Simulation summary

At the CCSD(T)//ωB97X-D3(BJ) level, cleavage of the SnCl₂(OH)–OH bond in gas-phase SnCl₂(OH)₂ (remark: not checked against measurements) shows a bond dissociation energy (BDE) at 0 K of 3.78 eV.
According to B2GP-PLYP-D3(BJ)//ωB97X-D3(BJ), the reaction CuS(g) → Cu(g) + S(g) (remark: not checked against measurements) has a bond dissociation energy (BDE) at 0 K of 2.81 eV.
According to ωB97M-V//ωB97X-D3(BJ), the gas-phase dissociation AsH2(SiMe3) → AsH(SiMe3) + H (remark: not checked against measurements) has a bond dissociation energy (BDE) at 0 K of 3.10 eV.
At the r2SCAN-D4//ωB97X-D3(BJ) level, cleavage of the Pt(PF₃)₂–PF₃ bond in gas-phase Pt(PF₃)₃ (remark: not checked against measurements) shows a bond dissociation energy (BDE) at 0 K of 1.50 eV.
At the PBE0-D3(BJ)//ωB97X-D3(BJ) level, the reaction Mo(O)HCl(g) → MoOCl(g) + H(g) (remark: not checked against measurements) shows a bond dissociation energy (BDE) at 0 K of 2.81 eV.
According to PBE0-D3(BJ)//ωB97X-D3(BJ), the gas-phase dissociation Ru(Me-amd)(CO) → Ru(CO) + Me-amd (Me-amd: N,N'-dimethylacetamidinato) (remark: not checked against measurements) has a bond dissociation energy (BDE) at 0 K of 3.36 eV.
At the r2SCAN-D4//ωB97X-D3(BJ) level, the gas-phase dissociation ZnMe(hmds) → ZnMe + hmds (hmds: bis(trimethylsilyl)amido) (remark: not checked against measurements) shows a bond dissociation energy (BDE) at 0 K of 3.87 eV.
At the r2SCAN-D4//ωB97X-D3(BJ) level, the gas-phase dissociation AlH2(NMe2) → AlH(NMe2) + H (remark: not checked against measurements) shows a bond dissociation energy (BDE) at 0 K of 3.46 eV.
At the PBE0-D3(BJ)//ωB97X-D3(BJ) level, the gas-phase dissociation Al(MeCp)Me2 → AlMe2 + MeCp (remark: not checked against measurements) shows a bond dissociation energy (BDE) at 0 K of 3.25 eV.
At the ωB97M-V//ωB97X-D3(BJ) level, the gas-phase dissociation SnMe3(iPr) → SnMe2(iPr) + CH3 (remark: not checked against measurements) shows a bond dissociation energy (BDE) at 0 K of 2.98 eV.
At the r2SCAN-D4//ωB97X-D3(BJ) level, cleavage of the AlCl₃–C₂H₄ bond in gas-phase AlCl₃(C₂H₄) (remark: not checked against measurements) shows a bond dissociation energy (BDE) at 0 K of 0.58 eV.
At the r2SCAN-D4//ωB97X-D3(BJ) level, cleavage of the As(OH)₂–OH bond in gas-phase As(OH)₃ (remark: not checked against measurements) shows a bond dissociation energy (BDE) at 0 K of 3.78 eV.
At the PBE0-D3(BJ)//ωB97X-D3(BJ) level, cleavage of the SnF(NH₂)–NH₂ bond in gas-phase SnF(NH₂)₂ (remark: not checked against measurements) shows a bond dissociation energy (BDE) at 0 K of 1.17 eV.
At the ωB97M-V//ωB97X-D3(BJ) level, the reaction IrF₃Cl(g) → IrF₂Cl(g) + F(g) (remark: not checked against measurements) shows a bond dissociation energy (BDE) at 0 K of 3.37 eV.
At the CCSD(T)//ωB97X-D3(BJ) level, the gas-phase dissociation NiCl(NH2) → Ni(NH2) + Cl (remark: not checked against measurements; spin-contaminated) shows a bond dissociation energy (BDE) at 0 K of 4.20 eV.
At the B2GP-PLYP-D3(BJ)//ωB97X-D3(BJ) level, the gas-phase dissociation CuCp(N2) → CuCp + N2 (remark: not checked against measurements) shows a bond dissociation energy (BDE) at 0 K of 1.21 eV.